Calculated properties

Ni(cyclo[CCHCHCHCH])(NO) adsorbed on Ni-terminated δ-Ni2Si(100) (axes b < a < c) precovered with 15.3 Si per nm² (in-plane cell area 1.05 nm²) was studied in RPBE//rev-vdW-DF2 (remark: the same calculation in rev-vdW-DF2 missed its lab check on clean surfaces; the surface itself rearranges; an adsorbed state may be short-lived), where its formation energy (reference states: Ni(s), CH4(g), NH3(g), H2O(g), H2(g)) equals 8.82 eV. Within r²SCAN, interstitial H near the interface of SiO2 on GaN(1-100) (3.5 Å into the amorphous SiO2 from interface 2, bonded to 1 O at charge +1, bonded to 1 Si at charge -1, Fermi level at the VBM of GaN, against H2 molecules) (remark: one site in one model; not checked against measurements) is found to have a ΔH_f (q = 0) of 2.29 eV and a ΔH_f (q = -1) of 3.10 eV. O_ad on Rh(100) was studied in r²SCAN+rVV10//rev-vdW-DF2 (remark: the same calculation in rev-vdW-DF2 missed its lab check), where its ΔE_form (ref. H2O(g) and H2(g)) equals 0.17 eV. O_i near the SiO2/4H-SiC(0001) and (000-1) interfaces (structure model 3) (1.0 Å into the amorphous SiO2 from interface 1, the Si face, (0001), of 4H-SiC against SiO2, bonded to 2 Si at charge 0, bonded to 2 Si at charge -2, Fermi level at the VBM of 4H-SiC, against O2 molecules) was studied in HSE06 (remark: one site in one model; the defect moves or rebonds away from this site; not checked against measurements), where its ΔH_f (q = 0) equals -3.58 eV and its ΔH_f (q = -2) equals 3.73 eV. Al(C2H5)3Cl/Ni2Al3(10-11) (Al-terminated) was studied in optB88-vdW//rev-vdW-DF2 (remark: the same calculation in rev-vdW-DF2 missed its lab check), where its E_form using solid Al and CH4, HCl and H2 gases as references equals 0.70 eV. interstitial-type O defect near the boundary of non-crystalline Hf0.5Zr0.5O2 on non-crystalline SiO2 (d = 5.8 Å from interface 2 into a-Hf0.5Zr0.5O2, bonding: 2 O (q = +2), 1 Hf + 2 Zr (q = -2), E_F = VBM of a-Hf0.5Zr0.5O2, reference: molecular O2) was studied in HSE06 (remark: one site in one model; the defect moves or rebonds away from this site; not converged with the cell's size; its depth differs with its charge; not checked against measurements), where its ΔH_f (q = -2) equals 4.59 eV. CH3O adsorbed on Ru(0001) precovered with 1.3 dmpd per nm² (1.59 nm² cell, dmpd: 2,4-dimethylpentadienyl) was studied in r²SCAN+rVV10//rev-vdW-DF2 (remark: the same calculation in rev-vdW-DF2 missed its lab check on clean surfaces), where its ΔE_f (vs. CH4(g), H2O(g), H2(g)) equals 0.46 eV. Within RPBE//rev-vdW-DF2, adsorbed AlHI on the Al-terminated ZrAl3(110) slab in the D0₂₃ structure (remark: the same calculation in rev-vdW-DF2 missed its lab check) is found to have a formation energy with respect to solid Al and gas-phase HI of -1.55 eV. CCHCHCHCHC adsorbed on the Ir (100) facet was studied in optB88-vdW//rev-vdW-DF2 (remark: the same calculation in rev-vdW-DF2 missed its lab check), where its ΔE_form (ref. CH4(g) and H2(g)) equals 5.52 eV. Within HISS, hydrogen interstitial near the h-BN–1L WSe2 interface (0.5 Å into the monolayer WSe2 from interface 2, bonded to 1 N at charge +1, bonded to 1 B at charge -1, Fermi level at the VBM of monolayer WSe2, against H2 molecules) (remark: one site in one model; includes a wider rearrangement of the stack; not converged with the cell's size; not checked against measurements) is found to have a ΔH_f (q = +1) of 0.34 eV. interstitial H near the HfO2/GaN(0001) interface (1.1 Å into the amorphous HfO2 from interface 1, the Ga face, (0001), of GaN against HfO2, bonded to 1 O at charge +1, bonded to 1 Ga + 1 Hf at charge -1, Fermi level at the VBM of GaN, against H2 molecules) was studied in HSE06 (remark: one site in one model; not checked against measurements), where its ΔH_f (q = +1) equals -3.05 eV. Al_Si near the SiO2/Al0.25Ga0.75N heterointerface on the polar faces (5.7 Å into the amorphous SiO2 from interface 2, the N face, (000-1), of Al0.25Ga0.75N against SiO2, at a site bonded to 4 O, Fermi level at the VBM of Al0.25Ga0.75N, against fcc Al and Si) was studied in r²SCAN (remark: one site in one model; includes a wider rearrangement of the stack; not converged with the cell's size; not checked against measurements), where its ΔH_f (q = +2) equals 2.56 eV.